Calculated properties

Compound, Space group, Case, Method, Remark, Result, experiment
SrInN, P4/nmm, "(100) surface, 5.8 Å film", r2SCAN+D3(BJ)-ATM, -, electron affinity 3.45 eV, -
AgPdZrMg, F-43m, "neutral Mg vacancy (V_Mg), 32-atom cell, from the pure elements", rev-vdW-DF2, doubtful: it includes the strain energy of another functional's geometry, formation enthalpy 2.35 eV, -
(100)-oriented Zn3BeS4 surface, I-42m, 13.1 Å film, LDA, -, ionization potential 6.52 eV, -
(100)-oriented AlCoLa surface, Pbcm, 16.7 Å film, r2SCAN+rVV10, -, γ_surf 0.88 J/m^2, -
γ-tungsten trioxide, -, -, BEEF-vdW, -, calculated largest gap near EF 1.583 eV; calculated energy of the lowest unoccupied state relative to the highest occupied state 1.583 eV, band gap = 2.6 eV
MgPt9Al2, P4/mmm, "neutral Pt vacancy (site 1 of 4), 48-atom cell", PBEsol, -, density of states within about 0.4 eV of the Fermi energy 0.652 states/eV per atom, -
Cd3MgSTe3, R3m, "neutral Cd vacancy (V_Cd) (next to 1 S and 3 Te), 32-atom cell, from the pure elements", MACE-MPA-0 (machine-learned potential), -, formation enthalpy 1.76 eV, -
NbTi2SnS8, C2, "sheet, 1 layer", rVV10, -, WF 5.83 eV, -
Pd12Ag3Cu, P4/mmm, "neutral Ag-on-Pd antisite (site 5 of 5), 32-atom cell, from the pure elements", r2SCAN+SOC, doubtful: it includes the strain energy of another functional's geometry, formation enthalpy -0.09 eV, -
(10-10)-oriented Rh2BaSb surface, R-3m, 3.9 Å film, PBEsol, -, WF 2.96 eV, -
(100)-oriented Zn2CdTe3 surface, Cmc21, 13.1 Å film, HSEsol, -, electron affinity 3.46 eV, -
(100)-oriented Sn4Co surface, P4/nbm, 6.2 Å film, HSE06, -, calculated bandgap energy 0.00 eV, -
Rb2Na2ThO4, C2/m, "neutral H interstitial, 27-atom cell, from the pure elements", HSE06, doubtful: it includes the strain energy of another functional's geometry, formation enthalpy 0.89 eV, -
VWS3Se, P3m1, "neutral vanadium vacancy (Vac_V) (next to 3 S and 3 Se), 36-atom cell", r2SCAN+D3(BJ), -, mean outward relaxation of the nearest neighbours around the defect 0.487 angstrom; max. displacement of host atoms 1.365 angstrom, -
GaPtLaN, P4/nmm, "neutral Ga-on-Pt antisite defect (Ga_Pt), 32-atom cell, from the pure elements", OFR2, doubtful: it includes the strain energy of another functional's geometry, formation enthalpy 1.09 eV, -
Zr2Hf2C, C2/m, -, PBEsol, -, calculated bandgap energy 0.00 eV, -
Pb2CdSe2Te, Immm, "(010) surface, 12.1 Å film", MS-B86bl, -, ionization potential 4.21 eV, -
Ta3W3Mo, R3m, "(11-20) surface, 6.8 Å film", MACE-MPA-0 (machine-learned potential), -, γ_surf 2.96 J/m^2, -
Au3Mn, Fmmm, "neutral Au vacancy (V_Au) (site 2 of 3), 32-atom cell", HSE06, -, density of states within about 0.4 eV of the Fermi energy 0.229 states/eV per atom; total spin magnetic moment of the cell 0.000 μB; maximum atom-resolved spin moment 4.584 μB, -
Sn2Pt9Co, P4/mmm, -, r²SCAN, not the ground state, lattice parameter a 3.975 angstrom; lattice parameter c 11.95 angstrom, -
(110)-oriented AgNiPt4 surface, P4/mmm, 5.8 Å film, PBEsol, -, calculated bandgap energy 0.00 eV, -
AgUBa3S6, R-3c, -, HSE06, "doubtful: the step to a band edge, which was taken from another method's bands, may not hold here", calculated largest gap near EF 2.974 eV; calculated energy of the lowest unoccupied state relative to the highest occupied state 2.974 eV, -
(001)-oriented Mo6W5V surface, Immm, 6.6 Å film, HSE06, -, density of states within about 0.2 eV of the Fermi energy 0.681 states/eV per atom, -
CsAlTe3, P21/c, "neutral Ar interstitial, 40-atom cell", PBEsol, -, calculated largest gap near EF 1.268 eV; calculated energy of the lowest unoccupied state relative to the highest occupied state 1.268 eV, -